PET-OMat-S (machine-learned potential) predicts that the Co<sub>Cr</sub> defect (site 1 of 2) in HfNb<sub>2</sub>Cr<sub>2</sub>N<sub>5</sub> (R3m, No. 160) (1-in-8 replacement) has an energy of substitution of 1.6 eV.
r2SCAN predicts that Hg substituting for Al (site 2 of 2) in In3Al2As2Sb3 (Cm) (1 in 6) has an energy of substitution of 0.8 eV.
PET-OMat-S (machine-learned potential) gives the Ni<sub>Cu</sub> defect in La<sub>3</sub>Cu<sub>4</sub>Al<sub>4</sub> (I-42m, No. 121) (1-in-12 replacement) an energy of substitution of -0.4 eV.
PBEsol predicts that Fe substituting for Ga (site 2 of 2) in Ga2Al3BN6 (R3) (1 in 8) has an energy of substitution of 2.2 eV.
AM05 predicts that the Mo<sub>Si</sub> defect in Zn<sub>2</sub>SiO<sub>4</sub> (zinc orthosilicate) (I-42d, No. 122) (1-in-6 replacement) (remark: doubtful: it includes the strain energy of another functional's geometry) has an energy of substitution of 4.8 eV.
PBEsol gives the Mn<sub>Ti</sub> defect in Heusler TiCu<sub>2</sub>Al (1-in-8 replacement) an energy of substitution of 1.2 eV.
r²SCAN-L gives Sb substituting for Pd (4-fold site) in Pd2Si (P31m) (1 in 18) (remark: doubtful: it includes the strain energy of another functional's geometry) an energy of substitution of 3.6 eV.
r2SCAN predicts that the Hf<sub>Y</sub> defect in MgYAg<sub>6</sub> (C2/m, No. 12) (1-in-4 replacement) has an energy of substitution of 1.0 eV.
HSE06 predicts that Sb substituting for Sn (10-fold site) in Pd2AgSn4 (R-3m) (1 in 16) has an energy of substitution of 0.2 eV.
PBEsol gives the Bi<sub>Mg</sub> defect (site 1 of 3) in Mg<sub>3</sub>CdZn<sub>4</sub>S<sub>8</sub> (P3m1, No. 156) (1-in-9 replacement) an energy of substitution of 3.9 eV.
PBEsol gives the Au<sub>Pd</sub> defect in ScPd (Pm-3m, No. 221) (1-in-16 replacement) an energy of substitution of 0.2 eV.
SevenNet-l3i5 (machine-learned potential) gives Ag substituting for Mg in AlB2-type MgB2 (P6/mmm) (1 in 24) an energy of substitution of 1.8 eV.
HSE06 predicts that the Ag<sub>V</sub> defect in L12 VPd<sub>3</sub> (1-in-8 replacement) (remark: doubtful: it includes the strain energy of another functional's geometry) has an energy of substitution of 1.1 eV.
r²SCAN+SOC predicts that Mg substituting for In in TiAl3-type Pd3In (I4/mmm) (1 in 8) (remark: doubtful: it includes the strain energy of another functional's geometry) has an energy of substitution of 0.2 eV.
HSE06 predicts that the Ge<sub>Sn</sub> defect (site 1 of 2) in InSn<sub>3</sub>Te<sub>4</sub> (P4/mmm, No. 123) (1-in-12 replacement) has an energy of substitution of 0.6 eV.
optB88-vdW gives Zn substituting for Ga in LaPt4CuGa2 (R-3m) (1 in 8) (remark: doubtful: it includes the strain energy of another functional's geometry) an energy of substitution of 0.4 eV.
SevenNet-0 (machine-learned potential) gives the Ni<sub>Si</sub> defect in zinc-blende Si<sub>0.5</sub>Ge<sub>0.5</sub> (F-43m, No. 216) (1-in-27 replacement) an energy of substitution of 0.4 eV.
MACE-MPA-0 (machine-learned potential) predicts that the Sn<sub>P</sub> defect in rock-salt indium monophosphide (Fm-3m, No. 225) (1-in-27 replacement) has an energy of substitution of 0.4 eV.
SevenNet-0 (machine-learned potential) predicts that the Cl<sub>S</sub> defect (next to 3 W) in a sheet of TaW<sub>2</sub>SnS<sub>8</sub> (1-in-32 replacement) has an energy of substitution of 0.2 eV.
HSE06 gives Sn substituting for In in LaCuIn (P31m) (1 in 9) an energy of substitution of -0.3 eV.
PET-OMat-S (machine-learned potential) predicts that the Cu<sub>Pd</sub> defect (4-fold site) in Pd<sub>3</sub>Te<sub>4</sub> (I4<sub>1</sub>/amd, No. 141) (1-in-12 replacement) has an energy of substitution of 0.7 eV.
PBEsol predicts that the Sn<sub>Al</sub> defect in CoPtNiAl (Cm, No. 8) (1-in-9 replacement) has an energy of substitution of 1.7 eV.
PBEsol gives Ta substituting for Nb (6-fold site) in NbSeO5 (P1) (1 in 4) an energy of substitution of -0.6 eV.
HSE06 predicts that the Co<sub>Ti</sub> defect in rock-salt titanium(IV) carbide (Fm-3m, No. 225) (1-in-16 replacement) has an energy of substitution of 4.8 eV.
MACE-MPA-0 (machine-learned potential) gives the Na<sub>Ti</sub> defect in MoSi2-type Ti<sub>2</sub>Pd (1-in-18 replacement) an energy of substitution of 2.5 eV.
MACE-MPA-0 (machine-learned potential) gives the In<sub>Ir</sub> defect in L12 VIr<sub>3</sub> (1-in-24 replacement) an energy of substitution of 1.4 eV.
HSE06 predicts that Ca substituting for Mg (site 3 of 3) in Mg5Y3 (Cmmm) (1 in 20) has an energy of substitution of 0.9 eV.
PET-OMat-S (machine-learned potential) gives the Ir<sub>Co</sub> defect in Co<sub>2</sub>NiGa<sub>3</sub> (P4/mmm, No. 123) (1-in-8 replacement) an energy of substitution of -0.1 eV.
r2SCAN predicts that the Si<sub>As</sub> defect in Y<sub>5</sub>As<sub>3</sub> (P-31m, No. 162) (1-in-18 replacement) has an energy of substitution of 1.2 eV.
MACE-MPA-0 (machine-learned potential) predicts that the Ir<sub>Pt</sub> defect in Pt<sub>2</sub>CuAl<sub>2</sub> (P4/mbm, No. 127) (1-in-12 replacement) has an energy of substitution of 0.3 eV.
PBEsol gives the Si<sub>Ga</sub> defect (next to 4 Sb) in In<sub>2</sub>Ga<sub>2</sub>PSb<sub>3</sub> (Amm2, No. 38) (1-in-8 replacement) an energy of substitution of 0.8 eV.
r2SCAN predicts that the Co<sub>Al</sub> defect in Cu<sub>3</sub>AlTe<sub>4</sub> (P-43m, No. 215) (1-in-4 replacement) (remark: doubtful) has an energy of substitution of 1.3 eV.